DFT results

1. NaLiZn3Te4 in P-43m, 1 + 1 superlattice: PBEsol+D3(BJ) (remark: doubtful: it includes the strain energy of another functional's geometry) formation enthalpy -0.44 eV/atom
2. La2Br3Cl3 in P-6, 3 + 3 superlattice: PBEsol formation enthalpy -2.35 eV/atom
3. InS, sheet, two layers, turned 180°, S over S: PBE+D3 conduction band minimum below the vacuum level 4.67 eV
4. rutile VO$_2$ in P4$_2$/mnm: PBEsol average DOS within approximately ±0.4 eV of the Fermi level 0.537 states/eV per atom, spin polarization ratio near the Fermi energy 71.38 %, largest on-site spin moment 1.015 μB
5. LaScTaNbO8 in P1, 2 + 2 superlattice: PBEsol V/N 12.2 A^3/atom
6. tetragonal ScInAlN$_3$ in I4mm: PBEsol formation enthalpy -0.96 eV/atom
7. trigonal TaWCN in P3m1, superlattice period 1 + 1: LDA formation enthalpy -0.20 eV/atom
8. rhombohedral BiAlO3 in R3c: PBEsol (remark: doubtful: it includes the strain energy of another functional's geometry) formation enthalpy -2.19 eV/atom
9. TaS$_2$, isolated sheet: PET-OMat-S (machine-learned potential) (remark: doubtful: it includes the strain energy of another functional's geometry) formation enthalpy -1.04 eV/atom
10. LuTlPI, sheet, two layers, parallel, Tl over Lu: rev-vdW-DF2 (remark: doubtful) ionization potential (IP) 5.51 eV
11. hexagonal Fe$_2$SbSe in P-6m2: r2SCAN net spin moment 1.08 μB/atom
12. tetragonal SiGe in I-4m2, superlattice period 3 + 3: PBE polycrystalline shear modulus in the Voigt-Reuss-Hill approximation 54.62 GPa, E$_{Hill}$ 131.8 GPa
13. monoclinic Cd$_3$ZnS$_2$TeSe in Pm, superlattice period 1 + 1: PBE hole conductivity effective mass (directional harmonic mean) 0.195 m0
14. orthorhombic LaThZn$_4$ in Pmmm, superlattice period 1 + 1: MACE-MPA-0 (machine-learned potential) V/N 22.1 A^3/atom
15. monoclinic Si$_6$GeCSn$_4$ in Pm, superlattice period 1 + 1: PBEsol D$_{calc}$ 4.586 g/cm³, average distance from each atom to its closest neighbor 2.304 Å, unit-cell parameter a 5.643 Å, cell length b 3.811 Å, length of lattice vector c 12.26 Å, conventional unit cell angle β 90.09 °
16. HfSeTe, isolated sheet, parallel-stacked bilayer, Te on top of Te: PBE+D3(BJ) average DOS within approximately ±0.2 eV of the Fermi level 0.217 states/eV per atom, adhesion energy between the two layers 0.442 J/m²